Formula & Space group & Theory & Mean atomic volume [A^3/atom] \\
\hline
ScHf4Zn5 & P4/mmm & PET-OMat-S (machine-learned potential) & 18.1 \\
Cd2STe & Pmc21 & Stillinger-Weber (force field) & 29.1 \\